DFT results

O vacancy decorated with 2 F atoms near the amorphous Al2O3/amorphous InGaZn4O7 interface, 1.9 angstroms inside the Al2O3 (amorphous) from interface 1 / HISS (remark: one site in one model; not checked against measurements) / passivation energy gain relative to 2 free F atoms (positive = bound), for charge 0 both with and without the added atoms: 12.53 eV
O vacancy decorated with 2 F atoms near the amorphous Al2O3/amorphous SiO2 interface, 0.6 angstroms inside the Al2O3 (amorphous) from interface 1 / hybrid DFT (HSE06) (remark: one site in one model; not checked against measurements) / passivation energy gain relative to 2 free F atoms (positive = bound), for charge 0 both with and without the added atoms: 10.30 eV / energy required to remove 2 F as free atoms, with EF at the mid-gap of amorphous Al2O3: 10.30 eV / passivation energy gain relative to 2 free F atoms (positive = bound), for the Fermi level at EC in a-Al2O3: 10.30 eV
O vacancy decorated with 2 F atoms near the amorphous Al2O3/amorphous In3GaZn2O8 interface, 2.6 angstroms inside the In3GaZn2O8 (amorphous) from interface 1 / HISS (remark: one site in one model; the defect moves or rebonds away from this site; a lower structure may be missing; not checked against measurements) / binding energy of 2 F relative to free atoms (positive = bound), with the Fermi level at the valence band maximum of amorphous In3GaZn2O8: 3.97 eV / energy required to remove 2 F as free atoms, with EF at the mid-gap of amorphous In3GaZn2O8: 7.15 eV
an O vacancy with added 2 F near the interface of amorphous Al2O3 on bixbyite In2O3(001), 0.0 Å into the bixbyite In2O3 from interface 1 / HISS (remark: one site in one model; not checked against measurements) / passivation energy gain relative to 2 free F atoms (positive = bound), for charge 0 both with and without the added atoms: 10.53 eV / binding energy (positive if bound) relative to 2 free F atoms (Fermi level at the VBM of bixbyite In2O3): 4.71 eV / binding energy (positive if bound) relative to 2 free F atoms (Fermi level at mid-gap of bixbyite In2O3): 8.25 eV / binding energy (positive if bound) relative to 2 free F atoms (Fermi level at the CBM of bixbyite In2O3): 10.53 eV
S vacancy with added 2 F near the interface of amorphous SiO2 on monolayer MoS2, 1.5 Å from interface 1 in monolayer MoS2 / r2SCAN+rVV10 (remark: one site in one model; includes a wider rearrangement of the stack; a broken-symmetry spin state; the defect moves or rebonds away from this site; not checked against measurements) / passivation energy gain relative to 2 free F atoms (positive = bound), for charge -1 both with and without the added atoms: 8.10 eV / binding energy (positive if bound) relative to 2 free F atoms (Fermi level at the CBM of monolayer MoS2): 8.10 eV
V_O + 2 F near the m-HfO2(001)/a-SiO2 interface, 0.2 Å from interface 1, on the monoclinic HfO2 side / DFT (r2SCAN) (remark: one site in one model; a lower electronic state wasn't relaxed; includes a wider rearrangement of the stack; not checked against measurements) / passivation energy gain relative to 2 free F atoms (positive = bound), for charge -2 both with and without the added atoms: 11.80 eV
O vacancy decorated with 2 F atoms near the amorphous SiO2/amorphous InGaZnO4 interface, 3.1 angstroms inside the InGaZnO4 (amorphous) from interface 2 / HISS (remark: one site in one model; not checked against measurements) / passivation energy gain relative to 2 free F atoms (positive = bound), for charge 0 both with and without the added atoms: 9.44 eV / passivation energy gain relative to 2 free F atoms (positive = bound), for the Fermi level at EC in a-InGaZnO4: 9.44 eV
O vacancy decorated with 2 F atoms near the amorphous HfO2/amorphous InGa3Zn2O8 interface, 0.1 angstroms inside the HfO2 (amorphous) from interface 2 / HISS (remark: one site in one model; not checked against measurements) / passivation energy gain relative to 2 free F atoms (positive = bound), for charge 0 both with and without the added atoms: 10.20 eV
O vacancy decorated with 2 F atoms near the amorphous HfO2/amorphous InGaZn4O7 interface, 1.8 angstroms inside the InGaZn4O7 (amorphous) from interface 1 / hybrid DFT (HSE06) (remark: one site in one model; a lower structure may be missing; not checked against measurements) / binding energy of 2 F relative to free atoms (positive = bound), with the Fermi level at the valence band maximum of amorphous InGaZn4O7: 2.85 eV / energy required to remove 2 F as free atoms, with EF at the mid-gap of amorphous InGaZn4O7: 5.32 eV / passivation energy gain relative to 2 free F atoms (positive = bound), for the Fermi level at EC in a-InGaZn4O7: 7.79 eV
O vacancy decorated with 2 F atoms near the amorphous HfO2/amorphous In2O3 interface, 0.0 angstroms inside the HfO2 (amorphous) from interface 1 / hybrid DFT (HSE06) (remark: one site in one model; a lower structure may be missing; includes a wider rearrangement of the stack; not checked against measurements) / binding energy of 2 F relative to free atoms (positive = bound), with the Fermi level at the valence band maximum of amorphous In2O3: 4.72 eV / energy required to remove 2 F as free atoms, with EF at the mid-gap of amorphous In2O3: 6.75 eV / passivation energy gain relative to 2 free F atoms (positive = bound), for the Fermi level at EC in a-In2O3: 8.79 eV
O vacancy with added 2 F near the interface of SiO2 on Si(001) (model 2), 0.2 angstroms inside the SiO2 (amorphous) from interface 1 / hybrid DFT (HSE06) (remark: one site in one model; not checked against measurements) / passivation energy gain relative to 2 free F atoms (positive = bound), for charge 0 both with and without the added atoms: 10.23 eV / binding energy (positive if bound) relative to 2 free F atoms (Fermi level at the VBM of Si): 10.23 eV / binding energy (positive if bound) relative to 2 free F atoms (Fermi level at mid-gap of Si): 10.23 eV / binding energy (positive if bound) relative to 2 free F atoms (Fermi level at the CBM of Si): 10.23 eV
an O vacancy with added 2 F near the interface of amorphous Al2O3 on amorphous InGaZnO4, 5.1 Å into the amorphous Al2O3 from interface 2 / HISS (remark: one site in one model; not checked against measurements) / passivation energy gain relative to 2 free F atoms (positive = bound), for charge 0 both with and without the added atoms: 11.32 eV
an O vacancy with added 2 F near the interface of amorphous Al2O3 on β-Ga2O3(-201), 1.1 Å into the amorphous Al2O3 from interface 1 / hybrid DFT (HSE06) (remark: one site in one model; not checked against measurements) / passivation energy gain relative to 2 free F atoms (positive = bound), for charge 0 both with and without the added atoms: 11.10 eV / binding energy (positive if bound) relative to 2 free F atoms (Fermi level at the CBM of β-Ga2O3): 11.10 eV
an O vacancy with added 2 F near the interface of orthorhombic Hf0.5Zr0.5O2(100) on amorphous SiO2, 0.3 Å into the orthorhombic Hf0.5Zr0.5O2 from interface 1 / HISS (remark: one site in one model; the defect moves or rebonds away from this site; not checked against measurements) / passivation energy gain relative to 2 free F atoms (positive = bound), for charge +2 both with and without the added atoms: 5.06 eV / binding energy (positive if bound) relative to 2 free F atoms (Fermi level at the VBM of orthorhombic Hf0.5Zr0.5O2): 5.06 eV / binding energy (positive if bound) relative to 2 free F atoms (Fermi level at mid-gap of orthorhombic Hf0.5Zr0.5O2): 8.20 eV
O vacancy with added 2 F near the interface of amorphous HfO2 on monolayer WSe2, 2.0 angstroms inside the HfO2 (amorphous) from interface 1 / r2SCAN+rVV10 (remark: one site in one model; not checked against measurements) / passivation energy gain relative to 2 free F atoms (positive = bound), for charge 0 both with and without the added atoms: 13.43 eV